First-principles data

Within r²SCAN, AlCaPd2 [R-3m] is found to have a Bader partial charge averaged over Ca sites of 1.41 e, a Bader partial charge averaged over Pd sites of -1.47 e and a Bader partial charge averaged over Al sites of 1.52 e.
Within r²SCAN, Mg9Sr2Y [R-3m] is found to have a formation enthalpy of -0.04 eV atom⁻¹.
AuIr2La6Rh [R3] was studied in r²SCAN, where its number of electrons in occupied 5d states per La atom equals 2.0, its La 5d-band center vs. E_F (occupied states) equals -2.20 eV, its number of electrons in occupied 4f states per La atom equals 0.2, its La 4f-band center vs. E_F (occupied states) equals -2.20 eV, its number of electrons in occupied 4d states per Rh atom equals 8.3 and its Rh 4d-band center vs. E_F (occupied states) equals -2.66 eV.
Within r²SCAN, Cd2MgO6Ru [P21/c] is found to have a Ru–O nearest-neighbor distance of 1.91 Å, a Mg–O nearest-neighbor distance of 2.06 Å and a Cd–O nearest-neighbor distance of 2.24 Å.